DFT results

r2SCAN on HSE06 geometries run on wurtzite GaN [P6_3mc, hexagonal], Be incorporated on the Ga sublattice (Be_Ga), charge 0, spin 1/2, about C3v symmetry, nucleus: Ga with 4 N at 1.94 to 1.95 Å, 4.37 Å from the atom with the most spin, mean of 6 alike (remark: the isotropic part lacks core polarization; in a test radical the isotropic part was over 25% off the all-electron value) finished: gallium-69 contact hyperfine constant = -8.73 MHz, b(⁶⁹Ga) (axial hf term, A∥ = a + 2b) = 0.85 MHz